Computed values

Calculations on a neutral Pb atom on Si's site in H-covered Si(001)-2×1 (2.36 nm² cell) with r2SCAN+rVV10 (remark: its k-points omit Γ, so the gap may be too wide) yield a highest occupied level of the slab (with Pb in the third atomic layer (between the dimer rows), relative to vacuum) of -5.00 eV, a lowest unoccupied level of the slab (with Pb in the third atomic layer (between the dimer rows), relative to vacuum) of -3.65 eV, a highest occupied level of the slab (with Pb in the third atomic layer (under a dimer row), relative to vacuum) of -5.03 eV and a lowest unoccupied level of the slab (with Pb in the third atomic layer (under a dimer row), relative to vacuum) of -3.68 eV.

With PBEsol on HSE06 geometries, we obtain for an O vacancy with added 2 H (charge +4; 0.3 Å into the amorphous In2O3 from the interface; nearest its centre are O at 1.7 Å, Hf at 1.9 Å and O at 2.0 Å) in a stack of amorphous HfO₂ on an amorphous In₂O₃ substrate (remark: atoms' shifts narrowly missed their lab check; one small model of the interface; includes a wider rearrangement of the stack; atoms move off their sites; the passivant doesn't stay bonded at the defect) a defect-induced initial-state ΔEB(O 1s) for one atom at a distance of 3.0 Å from the defect center of 0.28 eV, an initial-state O 1s core-electron binding energy shift (ΔCEBE) induced by the defect on one atom lying 3.2 Å from its centre, the lower in value of 2 classes at that radius of 0.13 eV, a defect-induced initial-state O 1s binding-energy shift for one atom 3.2 Å from the defect center (higher-valued of 2 site types at that distance) of 1.40 eV, a defect-induced initial-state ΔEB(Hf 4f) for one atom at a distance of 3.2 Å from the defect center of 0.24 eV, a defect-induced initial-state ΔEB(In 3d) for one atom at a distance of 3.3 Å from the defect center of 0.40 eV and a defect-induced O 1s XPS binding energy shift in the initial-state approximation, averaged over 2 atoms located 3.6 Å from the center of the defect of 0.52 eV.